Simulation summary

According to HSE06 (relaxed in HSE06), interstitial O in amorphous InGaZnO4 (cooled at 3 K/ps) (at a site where it rests at charge 0 as a peroxide ion, with O bonded to Ga at 1.93 Å, Ga at 1.94 Å, and O bonded to In at 2.25 Å, Zn at 2.38 Å) (remark: a learned potential made the glass; not checked against measurements, and a related check on crystals missed; one site in one model) has a (-/0) CTL below the CBM of 0.55 eV, a (2-/-) CTL below the CBM of 1.10 eV, a (2-/0) CTL above the VBM of 1.77 eV, a (-/0) CTL above the VBM of 2.05 eV and a (2-/-) CTL above the VBM of 1.50 eV.